Calculated properties

EAM (force field) gives Ta3Au2 (space group I4/mmm) (remark: doubtful: it relaxed to a cell whose proportions differ from the given one's by over 8%) an arithmetic mean of the Voigt and Reuss shear moduli of 43.40 GPa, an E_VRH of 119.3 GPa, a single-crystal elastic constant C11 of 193.6 GPa, a single-crystal elastic constant C12 of 138.3 GPa, a single-crystal elastic constant C13 of 144.8 GPa and a single-crystal elastic constant C33 of 185.1 GPa. EAM (force field) predicts that Pd4Au (space group Immm, No. 71) has an arithmetic mean of the Voigt and Reuss shear moduli of 41.96 GPa, an E_VRH of 117.0 GPa, a Poisson's ratio (Voigt–Reuss–Hill average) of 0.394, a longitudinal acoustic velocity (polycrystalline average) of 4.192 km/s, a transverse sound velocity vt of the polycrystalline aggregate of 1.754 km/s and a θD from the mean sound velocity of 238.7 K. MACE-MPA-0 (machine-learned potential) gives PdIn2 (space group Fm-3m, No. 225) an arithmetic mean of the Voigt and Reuss shear moduli of 22.66 GPa, an E_VRH of 61.09 GPa, a single-crystal elastic constant C11 of 88.86 GPa, a single-crystal elastic constant C12 of 56.00 GPa, a single-crystal elastic constant C44 of 28.10 GPa and a Poisson's ratio (Voigt–Reuss–Hill average) of 0.348. vdW-DF predicts that CsBaIrH6 (space group F-43m, No. 216) has an arithmetic mean of the Voigt and Reuss shear moduli of 9.45 GPa, an E_VRH of 25.50 GPa, a single-crystal elastic constant C11 of 47.53 GPa, a single-crystal elastic constant C12 of 18.63 GPa and a single-crystal elastic constant C44 of 7.06 GPa.